Calculated properties

crystal & space group & theory & remark & result & experiment \\
\hline
Mo2S3 & P21/m & DFT (PBEsol) & - & net spin moment 0.00 μB per atom & - \\
LiLa2Sn6 & Cmmm & r2SCAN meta-GGA & - & density 6.73 g cm⁻³; formation energy ΔE_cp relative to the most competing phases 22 meV atom⁻¹; cohesive energy per atom 3.77 eV/atom; electronic DOS g(E_F) 0.25 per eV per atom & - \\
K3Sc(BO3)2 & P-3m1 & r²SCAN0 & - & mean atomic volume 13.7 Å^3/atom & - \\
SmCuSb2 & P4/nmm & r2SCAN meta-GGA & - & density 8.06 g cm⁻³; formation energy ΔE_cp relative to the most competing phases -8 meV atom⁻¹; electronic DOS g(E_F) 0.29 per eV per atom & - \\
Zr4Ta2C5 & C2/m & phonons alone in r²SCAN, at 300 K & - & electron MFP at 300 K from r²SCAN 8.9 nm & - \\
V5Ga2C3 & R-3m & r2SCAN meta-GGA & - & mean atomic volume 11.2 Å^3/atom & - \\
ordered MgGe0.5Si0.5N2 & I-42m & r2SCAN meta-GGA & - & mean atomic volume 11.0 Å^3/atom & - \\
M'-LuTaO4 & P2/c & r²SCAN+U & - & density 9.77 g cm⁻³; formation energy ΔE_cp relative to the most competing phases -64 meV atom⁻¹ & LuTaO4 (phase not stated): density = 9.75 g/cm³ \\
LiTaTeO6 & R3 & G0W0 with spin-orbit coupling & - & calculated electronic band gap 4.84 eV & - \\
TbTeBr & Pmmn & HSE06 hybrid DFT & 4f levels left out & calculated smallest direct band-gap energy E_g,dir 2.19 eV & - \\
EuPaS4 & I41/amd & r2SCAN meta-GGA & - & modulus of rigidity (G) 23 GPa; modulus of elasticity in tension 63 GPa & - \\
MgPd8 & I4/mmm & r2SCAN meta-GGA & - & bulk modulus B_0 168 GPa & - \\
Ba2ErSbO6 & Fm-3m & HSE06 hybrid DFT & - & ΔE_f -2.78 eV/atom & - \\
Y2InSn3 (1 0 2) surface & Amm2 & r2SCAN meta-GGA & - & surface energy γ 0.86 J/m² & - \\
Mg3WO6 & P21/c & HSE06 hybrid DFT & - & calculated electronic band gap 4.74 eV & - \\
ZnIn2SnP4 & I-42m & r2SCAN meta-GGA & - & BTE-calculated LTC along the a axis at 300 K using r2SCAN 38.19 W/m·K; κ_L along b at 300 K (r2SCAN, phonon BTE) 38.19 W/m·K; lattice thermal conductivity along [001] at 300 K obtained by solving the BTE with r2SCAN force constants 39.03 W/m·K; r2SCAN BTE mean free path Λ_50 at 50% thermal conductivity accumulation at 300 K 436.9 nm; direction-averaged phonon thermal conductivity of the isotopically pure crystal at 300 K from the Boltzmann transport equation with r2SCAN 40.93 W/m·K; relative weight of four-phonon processes in the scattering of heat-conducting phonons at 300 K (r2SCAN Boltzmann transport) 19.6 % & - \\